When Au5Cu2Pt [Pbam, orthorhombic] is calculated with DFT (r2SCAN), the free-carrier plasma energy without interband screening is 6.29 eV, the lowest principal unscreened plasma frequency is 6.14 eV, the LSPR quality factor −ε′/ε″ (λ = 633 nm) is 0.72, the absorptance averaged over the solar spectrum in the opaque limit is 30 %, the visible light transmittance of a 10 nm film is 31 % and the width of the hyperbolic frequency range is 0.00 eV.
We ran DFT (r2SCAN) on Cu2Pt8Ti [C2/m, monoclinic] and found that its free-carrier plasma energy without interband screening is 2.96 eV, its lowest principal unscreened plasma frequency is 2.77 eV, its LSPR quality factor −ε′/ε″ (λ = 633 nm) is 0.32, its absorptance averaged over the solar spectrum in the opaque limit is 31 %, its visible light transmittance of a 10 nm film is 13 % and its width of the hyperbolic frequency range is 0.00 eV.
We ran DFT (r2SCAN) on Ga3ZnSc4 [R-3m, rhombohedral] and found that its free-carrier plasma energy without interband screening is 3.49 eV, its lowest principal unscreened plasma frequency is 3.30 eV, its ħω of the lowest plasmon is 14.07 eV, its absorptance averaged over the solar spectrum in the opaque limit is 45 %, its visible light transmittance of a 10 nm film is 19 % and its width of the hyperbolic frequency range is 0.00 eV.
When Ga6YCa5 [Immm, orthorhombic] is calculated with DFT (r2SCAN), the free-carrier plasma energy without interband screening is 4.79 eV, the lowest principal unscreened plasma frequency is 4.51 eV, the ħω of the lowest plasmon is 11.48 eV, the LSPR quality factor −ε′/ε″ (λ = 633 nm) is 0.37, the absorptance averaged over the solar spectrum in the opaque limit is 35 % and the visible light transmittance of a 10 nm film is 27 %.
When Pd3Ca4Si [Pmm2, orthorhombic] is calculated with DFT (r2SCAN), the free-carrier plasma energy without interband screening is 3.34 eV, the lowest principal unscreened plasma frequency is 1.52 eV, the ħω of the lowest plasmon is 7.91 eV, the LSPR quality factor −ε′/ε″ (λ = 633 nm) is 0.24, the absorptance averaged over the solar spectrum in the opaque limit is 44 % and the visible light transmittance of a 10 nm film is 38 %.
We ran DFT (r2SCAN) on Ga2TaTi3N2 [P3m1, trigonal] and found that its free-carrier plasma energy without interband screening is 3.67 eV, its lowest principal unscreened plasma frequency is 2.48 eV, its ħω of the lowest plasmon is 16.14 eV, its absorptance averaged over the solar spectrum in the opaque limit is 45 %, its visible light transmittance of a 10 nm film is 19 % and its width of the hyperbolic frequency range is 0.00 eV.
When Al5Au7Y [Imm2, orthorhombic] is calculated with DFT (r2SCAN), the free-carrier plasma energy without interband screening is 3.74 eV, the lowest principal unscreened plasma frequency is 3.32 eV, the ħω of the lowest plasmon is 13.62 eV, the LSPR quality factor −ε′/ε″ (λ = 633 nm) is 0.60, the absorptance averaged over the solar spectrum in the opaque limit is 31 % and the visible light transmittance of a 10 nm film is 21 %.
We ran DFT (r2SCAN) on Pd15MgSb4 [P4/mmm, tetragonal] and found that its free-carrier plasma energy without interband screening is 2.91 eV, its lowest principal unscreened plasma frequency is 2.27 eV, its LSPR quality factor −ε′/ε″ (λ = 633 nm) is 0.13, its absorptance averaged over the solar spectrum in the opaque limit is 38 %, its visible light transmittance of a 10 nm film is 15 % and its width of the hyperbolic frequency range is 0.00 eV.
We ran DFT (r2SCAN) on InAg2Sr3 [P4/mmm, tetragonal] and found that its free-carrier plasma energy without interband screening is 4.48 eV, its lowest principal unscreened plasma frequency is 3.52 eV, its ħω of the lowest plasmon is 7.11 eV, its LSPR quality factor −ε′/ε″ (λ = 633 nm) is 0.15, its absorptance averaged over the solar spectrum in the opaque limit is 37 % and its visible light transmittance of a 10 nm film is 39 %.
When Al2ZnHf3 [P4/mmm, tetragonal] is calculated with DFT (r2SCAN), the free-carrier plasma energy without interband screening is 4.86 eV, the lowest principal unscreened plasma frequency is 3.68 eV, the ħω of the lowest plasmon is 16.79 eV, the LSPR quality factor −ε′/ε″ (λ = 633 nm) is 0.03, the absorptance averaged over the solar spectrum in the opaque limit is 42 % and the visible light transmittance of a 10 nm film is 28 %.
We ran DFT (r2SCAN) on V2Ru5Ge [Pbam] and found that its free-carrier plasma energy without interband screening is 2.81 eV, its lowest principal unscreened plasma frequency is 2.30 eV, its absorptance averaged over the solar spectrum in the opaque limit is 35 %, its visible light transmittance of a 10 nm film is 7 %, its width of the hyperbolic frequency range is 0.00 eV and its mean imaginary dielectric constant ε₂ due to interband transitions at wavelengths of 800 to 2500 nm is 47.
When Ga3Cu8 [C2/m, monoclinic] is calculated with DFT (r2SCAN), the free-carrier plasma energy without interband screening is 8.25 eV, the lowest principal unscreened plasma frequency is 7.71 eV, the ħω of the lowest plasmon is 15.52 eV, the LSPR quality factor −ε′/ε″ (λ = 633 nm) is 1.2, the absorptance averaged over the solar spectrum in the opaque limit is 21 % and the visible light transmittance of a 10 nm film is 34 %.
We ran DFT (r2SCAN) on YFePt6 [P4/mmm] and found that its free-carrier plasma energy without interband screening is 4.20 eV, its lowest principal unscreened plasma frequency is 3.85 eV, its ħω of the lowest plasmon is 22.45 eV, its absorptance averaged over the solar spectrum in the opaque limit is 38 %, its visible light transmittance of a 10 nm film is 13 % and its width of the hyperbolic frequency range is 0.00 eV.
We ran DFT (r2SCAN) on ε-InAu3 and found that its free-carrier plasma energy without interband screening is 8.36 eV, its lowest principal unscreened plasma frequency is 7.73 eV, its LSPR quality factor −ε′/ε″ (λ = 633 nm) is 0.79, its absorptance averaged over the solar spectrum in the opaque limit is 22 %, its visible light transmittance of a 10 nm film is 31 % and its width of the hyperbolic frequency range is 0.00 eV.
When Ta2PdSe2S4 [C2/m] is calculated with r2SCAN+rVV10, the free-carrier plasma energy without interband screening is 1.92 eV, the lowest principal unscreened plasma frequency is 0.32 eV, the ħω of the lowest plasmon is 21.58 eV, the absorptance averaged over the solar spectrum in the opaque limit is 66 %, the visible light transmittance of a 10 nm film is 44 % and the width of the hyperbolic frequency range is 0.35 eV.
When AlGe [Imm2] is calculated with DFT (r2SCAN), the free-carrier plasma energy without interband screening is 5.65 eV, the lowest principal unscreened plasma frequency is 1.85 eV, the ħω of the lowest plasmon is 15.20 eV, the absorptance averaged over the solar spectrum in the opaque limit is 48 %, the visible light transmittance of a 10 nm film is 39 % and the width of the hyperbolic frequency range is 1.60 eV.
When Zn2CuIr [Cmmm, orthorhombic] is calculated with DFT (r2SCAN), the free-carrier plasma energy without interband screening is 6.53 eV, the lowest principal unscreened plasma frequency is 4.87 eV, the ħω of the lowest plasmon is 12.77 eV, the LSPR quality factor −ε′/ε″ (λ = 633 nm) is 0.23, the absorptance averaged over the solar spectrum in the opaque limit is 38 % and the visible light transmittance of a 10 nm film is 34 %.
When Au4PdZr [C2/m, monoclinic] is calculated with DFT (r2SCAN), the free-carrier plasma energy without interband screening is 3.60 eV, the lowest principal unscreened plasma frequency is 3.36 eV, the ħω of the lowest plasmon is 10.67 eV, the absorptance averaged over the solar spectrum in the opaque limit is 44 %, the visible light transmittance of a 10 nm film is 25 % and the width of the hyperbolic frequency range is 0.00 eV.
We ran DFT (r2SCAN) on PdAu2Sn6 [C2/m] and found that its free-carrier plasma energy without interband screening is 4.16 eV, its lowest principal unscreened plasma frequency is 4.01 eV, its ħω of the lowest plasmon is 12.36 eV, its LSPR quality factor −ε′/ε″ (λ = 633 nm) is 0.28, its absorptance averaged over the solar spectrum in the opaque limit is 31 % and its visible light transmittance of a 10 nm film is 14 %.
When Au3CuSc2 [P4mm, tetragonal] is calculated with DFT (r2SCAN), the free-carrier plasma energy without interband screening is 4.32 eV, the lowest principal unscreened plasma frequency is 3.47 eV, the ħω of the lowest plasmon is 11.66 eV, the absorptance averaged over the solar spectrum in the opaque limit is 51 %, the visible light transmittance of a 10 nm film is 23 % and the width of the hyperbolic frequency range is 0.00 eV.
We ran DFT (r2SCAN) on Al20V2Pr [Fd-3m, cubic] and found that its free-carrier plasma energy without interband screening is 2.81 eV, its ħω of the lowest plasmon is 16.23 eV, its LSPR quality factor −ε′/ε″ (λ = 633 nm) is 0.52, its absorptance averaged over the solar spectrum in the opaque limit is 28 %, its visible light transmittance of a 10 nm film is 15 % and its mean imaginary dielectric constant ε₂ due to interband transitions at wavelengths of 800 to 2500 nm is 93.
We ran DFT (r2SCAN) on HfZr3N [Pm-3m] and found that its free-carrier plasma energy without interband screening is 4.33 eV, its ħω of the lowest plasmon is 12.81 eV, its absorptance averaged over the solar spectrum in the opaque limit is 43 %, its visible light transmittance of a 10 nm film is 23 % and its mean imaginary dielectric constant ε₂ due to interband transitions at wavelengths of 800 to 2500 nm is 30.
When Rh2Zn11 [I-43m] is calculated with DFT (r2SCAN), the free-carrier plasma energy without interband screening is 4.55 eV, the ħω of the lowest plasmon is 13.79 eV, the absorptance averaged over the solar spectrum in the opaque limit is 42 %, the visible light transmittance of a 10 nm film is 17 % and the mean imaginary dielectric constant ε₂ due to interband transitions at wavelengths of 800 to 2500 nm is 20.
When TiMnCu4Al2 [P4/mmm] is calculated with DFT (r2SCAN), the free-carrier plasma energy without interband screening is 4.38 eV, the lowest principal unscreened plasma frequency is 4.26 eV, the ħω of the lowest plasmon is 15.20 eV, the absorptance averaged over the solar spectrum in the opaque limit is 46 %, the visible light transmittance of a 10 nm film is 29 % and the width of the hyperbolic frequency range is 0.00 eV.
We ran DFT (r2SCAN) on Cu2Rh3Ba [P6/mmm, hexagonal] and found that its free-carrier plasma energy without interband screening is 3.52 eV, its lowest principal unscreened plasma frequency is 2.97 eV, its ħω of the lowest plasmon is 10.28 eV, its LSPR quality factor −ε′/ε″ (λ = 633 nm) is 0.57, its absorptance averaged over the solar spectrum in the opaque limit is 35 % and its visible light transmittance of a 10 nm film is 24 %.
We ran DFT (r2SCAN) on Mo2SbS2 [P21/m] and found that its free-carrier plasma energy without interband screening is 2.69 eV, its lowest principal unscreened plasma frequency is 1.30 eV, its ħω of the lowest plasmon is 21.70 eV, its absorptance averaged over the solar spectrum in the opaque limit is 59 %, its visible light transmittance of a 10 nm film is 32 % and its width of the hyperbolic frequency range is 0.25 eV.
When GaZn3Rh [P2_13, cubic] is calculated with DFT (r2SCAN), the free-carrier plasma energy without interband screening is 4.18 eV, the ħω of the lowest plasmon is 15.24 eV, the absorptance averaged over the solar spectrum in the opaque limit is 41 %, the visible light transmittance of a 10 nm film is 19 % and the mean imaginary dielectric constant ε₂ due to interband transitions at wavelengths of 800 to 2500 nm is 32.
We ran DFT (r2SCAN) on Ni4La3Ge2 [C2/m, monoclinic] and found that its free-carrier plasma energy without interband screening is 2.67 eV, its lowest principal unscreened plasma frequency is 1.62 eV, its ħω of the lowest plasmon is 12.90 eV, its LSPR quality factor −ε′/ε″ (λ = 633 nm) is 0.34, its absorptance averaged over the solar spectrum in the opaque limit is 40 % and its visible light transmittance of a 10 nm film is 30 %.
When AuAg4Pd4 [I4/mmm, tetragonal] is calculated with DFT (r2SCAN), the free-carrier plasma energy without interband screening is 5.75 eV, the LSPR quality factor −ε′/ε″ (λ = 633 nm) is 0.38, the absorptance averaged over the solar spectrum in the opaque limit is 36 %, the visible light transmittance of a 10 nm film is 28 %, the width of the hyperbolic frequency range is 0.00 eV and the mean imaginary dielectric constant ε₂ due to interband transitions at wavelengths of 800 to 2500 nm is 24.
When BaPtAg [P-6m2] is calculated with DFT (r2SCAN), the free-carrier plasma energy without interband screening is 3.96 eV, the lowest principal unscreened plasma frequency is 2.47 eV, the ħω of the lowest plasmon is 6.50 eV, the absorptance averaged over the solar spectrum in the opaque limit is 57 %, the visible light transmittance of a 10 nm film is 40 % and the width of the hyperbolic frequency range is 0.13 eV.
When Au2Pd5La4 [P2/m, monoclinic] is calculated with DFT (r2SCAN), the free-carrier plasma energy without interband screening is 2.83 eV, the lowest principal unscreened plasma frequency is 2.41 eV, the ħω of the lowest plasmon is 11.04 eV, the absorptance averaged over the solar spectrum in the opaque limit is 49 %, the visible light transmittance of a 10 nm film is 36 % and the width of the hyperbolic frequency range is 0.00 eV.
When AlMoVTi [F-43m, cubic] is calculated with DFT (r2SCAN), the free-carrier plasma energy without interband screening is 2.52 eV, the ħω of the lowest plasmon is 17.48 eV, the absorptance averaged over the solar spectrum in the opaque limit is 41 %, the visible light transmittance of a 10 nm film is 18 % and the mean imaginary dielectric constant ε₂ due to interband transitions at wavelengths of 800 to 2500 nm is 47.